Computed values

MgZn2 [C2/c], ε_biax = +1.5% in the (001) plane
functional: DFT-PBEsol
remark: doubtful
mean biaxial stress (tension positive): 1.915 GPa

ordered Cd0.75Hg0.25Se [Pm], (100) biaxial strain, ε∥ = -3.6%, ε⊥ = 0
functional: DFT-r2SCAN
mean biaxial stress (tension positive): -4.811 GPa

FePt3 [I4/mmm], -1.5% biaxial strain in the (001) plane
functional: DFT-PBEsol
mean biaxial stress (tension positive): -4.936 GPa